Crystal; System; Theory; Remark; Result
SiCl4* ⟶ SiCl3* + Cl* on a 10.2 nm⁻² P-precovered, Si-terminated IrSi(011) surface (b < a < c); 1.57 nm² cell; RPBE//rev-vdW-DF2; "the surface itself rearranges; the layer rearranges into a higher form than its reference, and a lower one may exist; an adsorbed state may be short-lived; DFT didn't follow the whole path"; reverse activation barrier from the separately adsorbed products 0.50 eV
sapphire (Al2O3); O_i-Y_Al complex, charge 0, C1 symmetry, local vibrational mode: the 2nd highest of 2, mainly a stretch of Al-O; r²SCAN; "its lab check passed, but had no case like this; may lie within the host's longitudinal optical band"; "harmonic wavenumber 909 cm-1; harmonic wavenumber (¹⁸O in place of ¹⁶O at the defect's O) 902 cm-1"